Calculated properties

According to ωB97M-V//ωB97X-D3(BJ), the gas-phase dissociation SeMePh⁺ → SeMe + Ph⁺ (remark: not checked against measurements) has a fragmentation energy at 0 K of 3.49 eV. According to r2SCAN, Nb solute in Re (No. 194) (remark: this method missed its lab check on differences between solutes) has an equilibrium E_a for diffusion via vacancies, from the ground-state site of 4.56 eV. At the PBEsol at r2SCAN's lattice level, a B_Mg-V_Mg pair in MgO (No. 225) (charge -1, Cs symmetry, local vibrational mode: the highest of 4) (remark: its lab check passed, but had no case like this) shows a harmonic vibrational frequency of 1239 cm⁻¹. At the LAK with a full core hole on r2SCAN geometries level, an O atom (of a hydroxyl; neighbours Zn at 2.10 Å (which has 4 O), In at 2.16 Å (6 O), In at 2.25 Å (6 O); H at 0.989 Å; 0.99 Å from the defect) at interstitial H (charge +1; as a hydroxyl; nearest metals Zn at 2.4 Å, Zn at 2.5 Å, Ga at 2.6 Å, In at 2.7 Å and In at 2.8 Å) in amorphous indium gallium zinc oxide with an atomic ratio of In:Ga:Zn = 4:2:3 (remark: such values missed their lab check; a learned potential made the glass) shows an O K-edge XANES onset shift (same atom, with defect minus without) of 1.81 eV and an O K-edge NEXAFS centroid shift referenced to the same atom without the defect of 1.23 eV. According to HSE06, a C_O-C_O pair in HfZrO4 (No. 7) (polar orthorhombic phase, Hf and Zr in alternate (001) planes, charge +1, spin 1/2, on the O site with 2 Hf and 2 Zr at a mean 2.19 Å and the O site with 2 Hf and 2 Zr at a mean 2.19 Å, about C1 symmetry, nucleus: Zr with 5 O at 2.04 to 2.25 Å and 2 C at 2.24 to 2.27 Å, 2.24 Å from the atom with the most spin) (remark: hardly checked against measurements for such a metal; this charge is never the stable one; the orbital term is left out, and may be large; the isotropic part lacks core polarization) has a ⁹¹Zr anisotropic hyperfine coupling constant b (A∥ = a + 2b) of -9.83 MHz. According to HSE06 on r2SCAN+rVV10 geometries, polar o-HfO2 co-doped on the cation sublattice with La (3.12%) and P (3.12%) (σ = 0, Hf30LaPO64 SQS (one configuration), lowest path found for P reversal of 32 f.u., no constraint on the path) (remark: not checked against measurements) has a polarisation switching barrier of 30.4 meV per formula unit. According to ωB97M-V/SMD//B3LYP-D4, Si-Si bond cleavage in SiH(OH)2-SiH3 (a cluster model of silicon) by NH2O⁻ in aqueous solution (associative attack at 1 molar etchant, with 3 more water molecules included explicitly) (remark: this method missed its lab check) has a ΔE_elec of the product complex vs. separated reactants of -181.2 kJ mol⁻¹. According to LDA, Pca2₁ HfO2 with 6.25% Ca on cation sites, compensated by vacancies on 3.12% of O sites ((111) film, -2% biaxial strain, Hf30Ca2O62 SQS cell, homogeneous polarization switching via the tetragonal phase) (remark: not checked against measurements; the tetragonal structure is distorted) has a polarisation switching barrier of 53.0 meV per formula unit, a reaction energy of polarization switching, E_final − E_initial, without dopant rearrangement of 46.1 meV per formula unit and a spontaneous polarization P_s (half the switched charge along c) of 49.4 μC/cm2. At the HSE06 + one-dimensional multiphonon theory level, Cr on La's site in hexagonal La2O3 (P-3m1) (net spin 1 μB at charge +4 and 0 μB at charge +3) (remark: an unsure charge correction; the host also self-traps holes; the repulsion is overstated; such values missed their lab check badly, and real capture can be far faster) shows a σ_p (direct multiphonon, 300 K, q = +3) of 7.5e-22 cm², a σ_p (direct multiphonon, 150 K, q = +3) of 2.5e-24 cm², a σ_p (direct multiphonon, 450 K, q = +3) of 9.9e-21 cm², a direct multiphonon rate coefficient for hole capture at T = 300 K into the defect with initial charge q = +3 of 5.8e-15 cm³/s and an apparent activation energy E_σ for hole capture at charge +3, from the cross-section near 300 K of 0.18 eV. At the rev-vdW-DF2 level, Pt in place of one Ta atom 3.3 Å below the N-terminated ε-TaN(10-11) surface (remark: this method missed its lab check on pure metals) shows an E_sub (Pt replacing Ta, solid Pt and Ta as references) of 3.89 eV. At the transition-state theory on RPBE//r2SCAN+rVV10 level, the reaction CH3* + H* → CH4(g) (recombinative desorption) at two bonded surface atoms (In-CH3 and P-H) on otherwise clean InP(110) (1.47 nm² cell) (remark: r2SCAN+rVV10 missed its lab check on barriers; a higher saddle may lie on the way) shows a log10[k(400 °C)/s⁻¹] of 0.5, a log10[k(550 °C)/s⁻¹] of 2.8 and a log10[k(700 °C)/s⁻¹] of 4.4. According to r2SCAN+rVV10, Ge(100)-(2×1), with one OH and one H on each dimer, and every OH on the same side of the row, after replacing 1.6 OH per nm² by F (1.28 nm² cell) has a Q_Bader (mean, before modification) of surface Ge that ends up bonded to 1 added F of 0.48 e, an average Bader charge on surface Ge atoms with 1 added F, after surface modification of 0.67 e, an initial mean bond distance to back-bonded Ge neighbours, intact bonds, for surface Ge that takes up 1 added F of 2.468 Å and a mean d(Ge–Ge) of intact back bonds, post-modification, surface Ge with 1 added F of 2.468 Å. At the r2SCAN level, substitutional yttrium on an titanium site in a-Ti38B25N37 (unweighted average over sites) (remark: not checked against measurements; a learned potential made the glass; sites were chosen for an easy hop of the host's atom) shows a jump barrier into an adjacent titanium vacancy of 0.27 eV. At the HSE06 level, the point defect Er_Al in YAl3N4 (No. 8) (ordered alloy, Wyckoff position 2a, coordinated by 4 N at an average distance of 1.96 Å, chemical potentials referenced to the elemental phases) (remark: the guest's 4f shell is frozen; not checked against measurements) shows a midgap formation energy of -0.36 eV, a defect charge state q (E_F at midgap) of 0.00 e and a formation energy (charge 0, Fermi level at VBM) of -0.36 eV. At the RPBE on PBEsol geometries level, the tungsten vacancy at the pure-edge ⟨100⟩ dislocation in W (No. 229) (dislocation with b = ⟨100⟩ lying along ⟨011⟩ in the (011) slip plane, defect–image distance 8.9 Å along the line) (remark: the same calculation in r2SCAN missed its lab check) shows an E_b to the dislocation, positive if attractive of 2.63 eV. At the r2SCAN+rVV10 level, a surface Co atom (bonded to 9 Co, and to N and C of the adsorbate; 0.2 Å above the adsorbate-free surface's top heavy atom) beside the adsorbed product of the step NMe2* → MeN=CH2* + H* (earlier: NMe2 is adsorbed alone) on bare Co(0001) (coverage 1.19 per nm²) (remark: the product may have lower forms) shows a length of the shortest cobalt–cobalt bond of 2.45 Å, a max. Co-Co bond distance of 2.52 Å, a r(Co_surf–N_ads) of 1.95 Å and a r(Co_surf–C_ads) of 2.06 Å.